DFT results

With r2SCAN+rVV10, we obtain for MnGeS3 (space group C2221) a maximum magnetic moment on an individual atom of 4.09 Bohr magnetons, a μ_0M_s of 0.00 T and an energy of the lowest non-ferromagnetic order relative to the ferromagnetic state of -108 meV per magnetic atom.